Relaxed structures from a DFT study of N on S's site at the perfect screw dislocation in ZnS (F-43m)

They can include metastable forms and reference structures, such as a clean host or a free molecule. Learned potentials proposed many of the starting structures, and made any amorphous part.

The defect in the dipole's cell (NS287Zn288, charge +1), relaxed in r2SCAN:
576
Lattice="20.1315 -18.6379 1.9058 19.5898 18.6379 -1.9058 0 0 15.2456" pbc="T T T"
Zn 13.939 9.707 -0.708
Zn 27.173 9.762 -0.701
S 13.923 12.036 -0.674
Zn 24.954 6.65 -0.571
S 18.365 8.899 -0.555
S 24.973 8.976 -0.563
S 22.768 5.843 -0.492
Zn 18.354 6.57 -0.521
Zn 20.556 9.699 -0.504
Zn 16.132 12.765 -0.491
S 20.56 12.028 -0.416
Zn 22.748 12.833 -0.431
S 16.066 15.077 -0.233
S 22.717 15.16 -0.225
Zn 18.252 15.875 -0.164
S 1.914 -0.389 0.135
S 35.086 -0.499 0.173
Zn 37.257 0.33 0.171
Zn 4.087 0.432 0.2
Zn 31.536 -2.229 0.317
Zn 11.921 -2.745 0.398
S 8.483 -0.345 0.4
S 4.043 2.755 0.438
Zn 6.232 3.551 0.612
Zn 29.667 -5.744 0.701
Zn 32.765 3.412 0.697
S 6.238 5.881 0.657
S 32.71 5.746 0.818
Zn 8.445 6.646 0.869
Zn 10.657 9.808 0.899
Zn 9.797 -5.761 1.137
S 10.659 2.689 1.058
S 30.501 2.726 1.077
S 12.85 5.796 1.103
Zn 28.265 6.647 1.124
Zn 10.643 0.361 1.154
S 15.06 8.892 1.19
S 28.281 8.97 1.18
S 7.592 -6.546 1.324
Zn 12.864 3.458 1.262
S 26.068 5.877 1.326
Zn 15.052 6.563 1.264
Zn 17.256 9.672 1.344
S 9.812 -3.43 1.362
S 17.277 2.675 1.449
Zn 26.039 3.559 1.429
S 19.467 5.805 1.394
Zn 21.656 6.61 1.411
S 21.669 8.938 1.398
Zn 23.859 9.743 1.353
S 17.261 11.995 1.412
S 23.87 2.739 1.538
Zn 19.464 3.476 1.519
S 23.866 12.072 1.456
Zn 19.446 12.791 1.499
Zn 5.306 -2.658 1.626
S 15.122 -0.465 1.569
Zn 30.302 0.545 1.615
Zn 17.303 0.345 1.666
S 19.423 15.117 1.695
Zn 21.6 15.932 1.704
S 21.716 -0.4 1.777
S 28.229 -0.341 1.76
Zn 23.884 0.414 1.781
S 19.645 -3.527 2.059
Zn 15.249 -2.77 2.074
Zn 21.827 -2.723 2.081
S 5.191 -0.353 2.088
S 38.357 -0.438 2.054
Zn 33.992 0.212 2.137
Zn 0.808 0.381 2.06
S 26.235 -3.463 2.18
Zn 28.419 -2.684 2.249
S 31.918 -0.902 2.153
Zn 19.758 -15.17 2.318
S 17.507 -6.656 2.348
S 24.119 -6.581 2.342
Zn 19.695 -5.855 2.284
S 13.081 -3.566 2.312
Zn 7.356 0.46 2.307
S 17.564 -15.982 2.368
S 19.742 -12.839 2.428
Zn 21.938 -12.038 2.436
S 21.936 -9.706 2.419
Zn 17.519 -8.986 2.449
Zn 26.319 -5.801 2.438
Zn 36.029 3.398 2.401
Zn 15.33 -12.109 2.544
Zn 24.134 -8.914 2.479
S 33.827 2.555 2.548
S 7.344 2.777 2.527
S 15.321 -9.779 2.588
S 30.82 -6.482 2.639
Zn 13.105 -5.88 2.558
S 28.586 -9.651 2.655
S 9.546 5.835 2.804
Zn 31.613 6.572 2.755
S 11.741 8.95 2.835
Zn 10.902 -8.921 2.887
Zn 9.545 3.498 2.916
S 10.902 -6.589 2.997
Zn 29.329 3.557 3.006
S 29.385 5.862 3.005
Zn 11.746 6.612 2.974
Zn 33.014 -5.55 3.095
Zn 13.948 9.698 3.063
Zn 27.171 9.764 3.107
S 13.968 12.016 3.062
S 11.809 -0.522 3.21
S 13.966 2.654 3.2
S 16.161 5.778 3.187
Zn 24.953 6.652 3.237
S 24.972 8.978 3.247
Zn 6.473 -5.775 3.257
S 27.158 2.78 3.332
Zn 16.16 3.446 3.33
S 22.767 5.844 3.319
Zn 18.355 6.57 3.289
S 18.367 8.899 3.254
Zn 20.557 9.7 3.307
Zn 16.159 12.759 3.332
Zn 8.601 -2.614 3.417
Zn 13.98 0.312 3.424
S 20.576 2.707 3.44
Zn 22.756 3.518 3.432
S 20.563 12.029 3.395
Zn 22.751 12.835 3.379
S 6.433 -3.441 3.486
N 33.205 -3.676 3.566
S 18.424 -0.429 3.603
Zn 27.123 0.473 3.648
S 16.183 15.073 3.561
S 22.72 15.162 3.584
Zn 18.338 15.89 3.626
Zn 34.992 -2.927 3.651
S 24.987 -0.376 3.71
Zn 20.601 0.38 3.655
Zn 18.535 -2.749 3.943
S 1.919 -0.388 3.945
S 16.359 -3.557 3.998
S 22.954 -3.491 4.011
S 35.098 -0.544 4
Zn 37.244 0.309 3.988
Zn 4.09 0.431 4.01
Zn 25.146 -2.702 4.076
S 20.872 -15.93 4.209
S 20.81 -6.618 4.201
Zn 16.402 -5.88 4.249
Zn 23.004 -5.822 4.23
S 29.626 -3.382 4.155
Zn 11.92 -2.744 4.208
Zn 31.828 -2.459 4.162
S 8.482 -0.344 4.209
S 4.043 2.753 4.248
Zn 23.061 -15.121 4.253
S 23.055 -12.79 4.343
Zn 18.626 -12.088 4.342
Zn 20.822 -8.951 4.318
S 16.427 -12.899 4.431
S 18.626 -9.754 4.351
S 25.258 -9.664 4.399
S 27.463 -6.542 4.37
Zn 6.23 3.545 4.422
Zn 25.252 -11.997 4.454
Zn 14.219 -8.993 4.507
Zn 27.464 -8.882 4.532
S 14.213 -6.667 4.452
Zn 29.671 -5.733 4.487
Zn 32.76 3.415 4.507
S 6.231 5.873 4.467
S 32.712 5.752 4.627
Zn 8.438 6.625 4.681
Zn 10.636 9.75 4.709
S 12.009 -9.735 4.76
Zn 9.796 -5.76 4.947
S 10.658 2.689 4.867
S 30.485 2.777 4.88
S 12.848 5.795 4.908
Zn 28.261 6.657 4.93
Zn 10.643 0.361 4.963
S 15.059 8.888 4.986
S 28.279 8.978 4.989
S 7.59 -6.544 5.134
Zn 12.863 3.457 5.071
S 26.066 5.883 5.135
Zn 15.052 6.558 5.07
S 9.811 -3.429 5.172
Zn 26.033 3.565 5.236
S 19.467 5.805 5.206
Zn 21.655 6.61 5.222
S 21.669 8.939 5.21
Zn 17.258 9.658 5.154
Zn 23.859 9.743 5.165
S 17.276 11.982 5.231
Zn 30.301 0.58 5.346
S 17.276 2.676 5.26
S 23.865 2.742 5.347
Zn 19.463 3.477 5.329
S 23.866 12.073 5.268
Zn 19.458 12.792 5.313
Zn 5.31 -2.659 5.436
S 15.121 -0.464 5.379
Zn 17.301 0.346 5.476
S 19.445 15.117 5.517
Zn 21.618 15.934 5.52
S 21.709 -0.398 5.585
S 28.24 -0.336 5.572
Zn 23.876 0.417 5.585
S 31.902 -0.83 5.841
S 19.648 -3.525 5.868
Zn 15.247 -2.77 5.883
Zn 21.831 -2.722 5.886
S 5.192 -0.354 5.899
S 38.374 -0.43 5.869
Zn 33.94 0.222 5.911
Zn 0.821 0.39 5.872
S 26.318 -3.448 6.002
Zn 19.753 -15.174 6.129
Zn 19.698 -5.853 6.093
S 13.079 -3.565 6.122
Zn 28.544 -2.671 6.066
Zn 7.357 0.456 6.119
S 17.563 -15.993 6.184
S 19.742 -12.841 6.239
Zn 21.939 -12.036 6.246
S 21.94 -9.703 6.229
S 17.509 -6.654 6.158
S 24.134 -6.573 6.153
Zn 26.336 -5.787 6.249
Zn 36.028 3.405 6.209
Zn 17.521 -8.984 6.259
Zn 24.139 -8.908 6.288
S 7.343 2.773 6.339
Zn 15.332 -12.107 6.354
S 15.323 -9.776 6.398
Zn 13.105 -5.879 6.368
S 33.829 2.573 6.359
S 28.567 -9.676 6.466
S 30.772 -6.55 6.455
S 9.542 5.823 6.616
Zn 31.612 6.579 6.562
S 11.738 8.925 6.649
Zn 10.902 -8.917 6.696
Zn 9.544 3.488 6.729
S 10.902 -6.585 6.807
Zn 32.999 -5.857 6.85
Zn 29.313 3.582 6.809
S 29.379 5.883 6.814
Zn 11.744 6.589 6.787
Zn 13.953 9.641 6.878
Zn 27.171 9.765 6.92
S 13.971 11.966 6.879
S 33.083 -3.575 7.03
S 11.809 -0.522 7.021
S 13.965 2.653 7.011
S 16.159 5.778 6.997
Zn 24.953 6.654 7.05
Zn 6.473 -5.775 7.07
S 27.15 2.784 7.139
Zn 16.16 3.444 7.142
S 22.767 5.846 7.131
Zn 18.355 6.565 7.102
S 18.366 8.895 7.068
S 24.972 8.98 7.059
Zn 20.557 9.697 7.12
Zn 16.158 12.748 7.127
Zn 8.601 -2.615 7.229
Zn 13.979 0.311 7.235
Zn 22.755 3.519 7.243
S 20.564 12.026 7.212
Zn 22.752 12.833 7.195
S 6.433 -3.441 7.298
S 20.574 2.709 7.252
Zn 35.197 -2.813 7.392
S 18.419 -0.428 7.414
Zn 27.106 0.473 7.434
S 16.188 15.069 7.37
S 22.724 15.16 7.404
Zn 18.35 15.891 7.442
S 24.973 -0.376 7.512
Zn 20.596 0.381 7.463
Zn 18.532 -2.747 7.748
S 16.356 -3.556 7.807
S 22.96 -3.491 7.812
S 35.096 -0.481 7.801
S 1.923 -0.386 7.759
Zn 37.257 0.338 7.795
Zn 4.093 0.431 7.823
Zn 25.154 -2.702 7.861
S 20.878 -15.924 8.019
S 20.812 -6.617 8.01
Zn 23.005 -5.822 8.036
Zn 11.92 -2.745 8.02
S 8.482 -0.346 8.022
Zn 23.065 -15.119 8.063
Zn 20.824 -8.95 8.127
Zn 16.402 -5.879 8.059
S 29.66 -3.417 8.065
S 4.042 2.753 8.06
S 16.43 -12.892 8.241
S 23.053 -12.79 8.154
Zn 18.629 -12.085 8.152
S 18.628 -9.751 8.161
S 25.251 -9.669 8.211
S 27.454 -6.556 8.186
Zn 6.23 3.541 8.234
Zn 25.25 -12.001 8.265
Zn 14.22 -8.99 8.316
Zn 27.457 -8.895 8.345
S 14.213 -6.664 8.262
Zn 29.661 -5.761 8.319
Zn 32.755 3.43 8.305
S 6.227 5.868 8.279
S 32.71 5.765 8.436
Zn 8.434 6.613 8.493
Zn 10.631 9.717 8.528
S 12.009 -9.728 8.57
Zn 31.861 -2.704 8.737
S 10.657 2.684 8.681
S 30.473 2.807 8.674
S 12.847 5.786 8.724
Zn 28.262 6.659 8.748
Zn 9.795 -5.759 8.759
Zn 10.643 0.356 8.777
S 15.057 8.876 8.809
S 28.28 8.98 8.803
S 7.59 -6.543 8.947
Zn 12.863 3.449 8.885
S 26.066 5.884 8.948
Zn 15.052 6.545 8.887
S 9.811 -3.428 8.985
Zn 26.032 3.566 9.045
S 19.466 5.805 9.021
Zn 21.656 6.609 9.037
S 21.667 8.938 9.025
Zn 17.255 9.656 8.966
Zn 23.859 9.742 8.98
S 17.262 11.984 9.04
Zn 30.242 0.612 9.095
S 17.275 2.679 9.075
Zn 19.464 3.476 9.144
S 23.865 12.071 9.084
Zn 19.451 12.788 9.125
S 15.121 -0.463 9.192
S 23.864 2.743 9.158
Zn 5.313 -2.66 9.252
Zn 17.302 0.348 9.29
S 19.436 15.114 9.337
Zn 21.613 15.932 9.336
S 21.702 -0.399 9.392
S 28.21 -0.35 9.36
Zn 23.867 0.418 9.388
S 19.64 -3.527 9.673
Zn 15.248 -2.769 9.695
Zn 21.82 -2.723 9.682
S 5.193 -0.355 9.713
S 38.367 -0.43 9.679
Zn 33.943 0.273 9.72
Zn 0.819 0.389 9.683
S 26.272 -3.461 9.815
S 31.854 -0.664 9.82
Zn 19.764 -15.164 9.939
Zn 19.696 -5.854 9.902
S 13.08 -3.564 9.933
Zn 28.474 -2.69 9.881
Zn 7.358 0.455 9.931
S 17.573 -15.973 9.993
S 21.936 -9.704 10.041
S 17.507 -6.653 9.968
S 24.121 -6.58 9.965
S 19.744 -12.834 10.05
Zn 21.94 -12.035 10.058
Zn 17.521 -8.983 10.069
Zn 24.134 -8.914 10.1
Zn 26.321 -5.8 10.059
Zn 15.332 -12.101 10.163
S 15.323 -9.772 10.208
Zn 13.106 -5.878 10.179
S 33.838 2.609 10.162
S 7.342 2.771 10.151
S 28.559 -9.69 10.278
S 30.764 -6.585 10.279
S 9.54 5.819 10.43
Zn 31.612 6.58 10.375
Zn 10.903 -8.916 10.508
Zn 9.543 3.485 10.543
S 11.736 8.917 10.468
S 10.903 -6.585 10.619
Zn 29.319 3.576 10.624
S 29.381 5.878 10.631
Zn 11.743 6.582 10.604
Zn 32.989 -5.923 10.673
S 33.028 -3.617 10.719
Zn 13.951 9.638 10.703
Zn 27.174 9.761 10.736
S 13.957 11.96 10.705
S 11.809 -0.522 10.835
S 13.965 2.654 10.826
S 16.155 5.783 10.819
Zn 6.473 -5.776 10.884
S 27.151 2.786 10.948
S 22.769 5.843 10.944
Zn 18.352 6.568 10.915
Zn 24.956 6.651 10.864
S 18.36 8.899 10.883
S 24.974 8.976 10.872
Zn 20.553 9.698 10.933
Zn 16.146 12.747 10.942
Zn 8.599 -2.615 11.045
Zn 13.98 0.311 11.049
Zn 16.159 3.448 10.958
S 20.555 12.028 11.026
Zn 22.746 12.833 11.007
S 6.431 -3.443 11.116
S 20.578 2.706 11.065
Zn 22.759 3.516 11.058
Zn 35.164 -2.802 11.169
S 18.423 -0.429 11.226
Zn 27.09 0.477 11.222
S 16.142 15.07 11.159
S 22.711 15.16 11.223
S 24.959 -0.374 11.318
Zn 20.601 0.378 11.279
Zn 18.316 15.881 11.254
S 16.357 -3.556 11.619
S 22.921 -3.498 11.617
Zn 18.534 -2.749 11.56
S 35.074 -0.484 11.609
S 1.92 -0.388 11.569
Zn 37.248 0.332 11.606
Zn 4.092 0.43 11.635
Zn 25.098 -2.701 11.655
S 20.877 -15.925 11.831
S 20.803 -6.62 11.822
Zn 22.995 -5.828 11.848
Zn 11.921 -2.745 11.833
S 8.482 -0.346 11.836
Zn 16.45 -15.215 11.922
Zn 23.065 -15.121 11.876
Zn 20.822 -8.951 11.94
Zn 16.402 -5.879 11.87
S 29.629 -3.433 11.872
S 4.041 2.752 11.873
S 23.051 -12.792 11.966
Zn 18.632 -12.08 11.964
S 18.626 -9.748 11.973
S 25.245 -9.674 12.023
S 27.44 -6.566 11.997
Zn 6.229 3.541 12.046
S 16.432 -12.88 12.052
Zn 25.248 -12.006 12.077
Zn 14.219 -8.989 12.128
S 14.213 -6.664 12.074
Zn 29.643 -5.779 12.132
Zn 32.758 3.426 12.114
S 6.226 5.868 12.091
Zn 27.451 -8.905 12.157
S 32.707 5.759 12.249
Zn 8.433 6.615 12.306
Zn 10.625 9.717 12.342
S 12.009 -9.728 12.382
Zn 31.857 -2.805 12.49
S 10.658 2.686 12.494
S 30.482 2.769 12.486
S 12.847 5.792 12.542
Zn 9.797 -5.761 12.572
Zn 10.643 0.358 12.59
Zn 28.267 6.648 12.568
S 15.046 8.899 12.645
S 28.282 8.971 12.619
Zn 12.863 3.455 12.699
Zn 15.048 6.566 12.708
S 7.592 -6.546 12.76
S 9.813 -3.43 12.797
S 19.467 5.805 12.83
S 26.07 5.878 12.762
Zn 21.656 6.608 12.846
S 21.669 8.937 12.833
Zn 17.248 9.663 12.783
Zn 23.86 9.741 12.789
Zn 30.215 0.576 12.896
S 17.277 2.676 12.885
Zn 26.04 3.56 12.863
S 17.25 11.991 12.855
S 23.866 12.07 12.892
Zn 19.439 12.792 12.94
S 15.123 -0.464 13.005
S 23.87 2.74 12.973
Zn 19.465 3.475 12.955
Zn 5.303 -2.66 13.067
Zn 17.303 0.345 13.102
S 21.711 -0.4 13.21
S 28.181 -0.356 13.156
Zn 23.879 0.415 13.213
S 19.397 15.116 13.158
Zn 21.582 15.929 13.153
S 19.637 -3.528 13.489
Zn 15.25 -2.77 13.508
Zn 21.817 -2.724 13.504
S 5.19 -0.354 13.525
S 38.361 -0.435 13.485
Zn 0.814 0.386 13.493
S 26.196 -3.477 13.6
Zn 28.365 -2.7 13.636
S 31.843 -0.732 13.623
Zn 33.967 0.262 13.554
Zn 19.693 -5.855 13.716
S 13.082 -3.566 13.746
Zn 7.356 0.458 13.744
S 17.568 -15.978 13.802
Zn 19.761 -15.168 13.751
S 17.505 -6.654 13.781
S 24.11 -6.588 13.777
S 19.742 -12.838 13.863
Zn 21.939 -12.039 13.871
S 21.932 -9.708 13.853
Zn 17.519 -8.984 13.882
Zn 24.131 -8.92 13.915
Zn 26.308 -5.811 13.871
Zn 15.329 -12.103 13.976
S 15.321 -9.773 14.021
Zn 13.106 -5.88 13.992
S 33.828 2.591 13.973
S 7.343 2.775 13.964
S 28.554 -9.688 14.091
S 30.749 -6.585 14.089
S 9.544 5.83 14.242
Zn 31.613 6.571 14.191
Zn 10.903 -8.92 14.322
S 11.738 8.941 14.282
S 10.903 -6.588 14.432
Zn 9.544 3.494 14.354
Zn 29.338 3.541 14.449
S 29.389 5.849 14.447
Zn 11.746 6.604 14.418
Zn 32.969 -5.942 14.514
S 33.005 -3.635 14.515
S 11.81 -0.522 14.646
S 13.966 2.654 14.637
S 16.16 5.779 14.626
Zn 6.473 -5.776 14.694
S 27.163 2.777 14.767
Zn 16.16 3.446 14.767
S 6.433 -3.443 14.923
Zn 8.601 -2.615 14.853
Zn 13.98 0.312 14.86
S 20.578 2.706 14.876
Zn 22.759 3.516 14.87
Zn 35.14 -2.819 14.989
S 18.425 -0.43 15.039
S 24.984 -0.375 15.142
Zn 20.603 0.378 15.093
Zn 27.122 0.47 15.065
S 16.359 -3.557 15.433
S 22.926 -3.497 15.438
Zn 18.535 -2.75 15.377
Zn 25.107 -2.702 15.489
S 20.875 -15.927 15.643
S 20.802 -6.621 15.635
S 29.513 -3.382 15.586
Zn 16.446 -15.224 15.734
Zn 23.064 -15.12 15.688
Zn 16.401 -5.881 15.684
Zn 22.994 -5.827 15.663
S 23.054 -12.791 15.779
Zn 18.628 -12.085 15.776
S 18.624 -9.752 15.785
S 25.255 -9.666 15.836
Zn 20.82 -8.953 15.753
S 27.454 -6.542 15.806
S 16.428 -12.888 15.864
Zn 25.252 -11.999 15.89
Zn 14.218 -8.993 15.942
S 14.212 -6.667 15.887
Zn 27.46 -8.884 15.972
S 12.008 -9.736 16.196
